First-principles data

When rhombohedral CdHgSeS in R3m is calculated with GW (G0W0 from HSE06), the calculated min. direct gap is 1.00 eV, the quasiparticle weight at the valence band maximum is 0.76, the spectral weight of the quasiparticle peak at the CBM is 0.79, the calculated band gap including spin-orbit coupling is 0.91 eV and the calculated spin-orbit-corrected direct band-gap energy is 0.91 eV.
When Cs2V3MoF12 in R-3m is calculated with r2SCAN+U, the net magnetic moment μ is 0.61 Bohr magnetons per atom.
When monoclinic Sn6SbAs2Te3 in C2/m is calculated with r2SCAN+rVV10, the Sn–As nearest-neighbor distance is 2.89 Å, the Sn–Sb nearest-neighbor distance is 3.02 Å and the Sn–Te nearest-neighbor distance is 3.06 Å.
We ran r2SCAN+U on monoclinic MoBa2F8 in C2/m and found that its mean local plus induced spin moment per Mo atom is 2 μ_B.